First-principles data

cubic MgZnGa₄O₈ (F-43m)
functional: PBEsol+D3(BJ)
hole mass (harmonic mean over directions): 2.141 m_e

hexagonal LiBeBi (P6₃/mmc)
functional: PBEsol+D3
remark: doubtful
hole mass (harmonic mean over directions): 0.189 m_e

orthorhombic SnPb₂SeTe₂ (Imm2)
functional: DFT-PBE
hole mass (harmonic mean over directions): 0.232 m_e

trigonal CsLi₃S₂ (P-3m1), (0001) in-plane biaxial strain of +2%, no out-of-plane cell relaxation
functional: r²SCAN+SOC
hole mass (harmonic mean over directions): 3.016 m_e

orthorhombic Zn₇S₆Se (Imm2)
functional: DFT-PBEsol
hole mass (harmonic mean over directions): 0.397 m_e

K2Na3Ag3Se4 (Cm)
functional: DFT-PBE
remark: doubtful
hole mass (harmonic mean over directions): 0.851 m_e

BiScO3 (R3m)
functional: DFT-PBEsol
hole mass (harmonic mean over directions): 1.661 m_e

indium monosulfide (InS), two-dimensional structure, +0.5% equibiaxial in-plane strain
functional: DFT (LDA)
hole mass (harmonic mean over directions): 0.521 m_e
energy relative to the unstrained cell: 0.257 meV/atom
mean in-plane stress, positive in tension: 0.199 N/m

monoclinic InAlSe₂ (Cm), uniaxially strained by +1% along [100]
functional: GLLB-SC
hole mass (harmonic mean over directions): 0.364 m_e

tetragonal Sr₂CaTi₂O₇ (I4mm), +2.25% [001]/[110] shear strain
functional: DFT-PBE
remark: doubtful: the cells may differ in a second way, such as a distortion that only some of them made, so their differences needn't come from the stated change
hole mass (harmonic mean over directions): 1.361 m_e
energy relative to the unstrained cell: 0.454 meV/atom
shear stress: 1.365 GPa

PbHgS2 (P3m1)
functional: WC
hole mass (harmonic mean over directions): 0.653 m_e
elastic constant C11: 67.02 GPa
elastic constant C12: 44.26 GPa
elastic constant C13: 40.00 GPa
elastic constant C33: 76.68 GPa

monoclinic WMoS₂Se₂ (Pm), biaxial ε∥ = +1.5%, (001) plane
functional: r²SCAN+D3(BJ)
hole mass (harmonic mean over directions): 0.707 m_e
energy relative to the unstrained cell: 6.687 meV/atom
mean in-plane stress, positive in tension: 3.761 GPa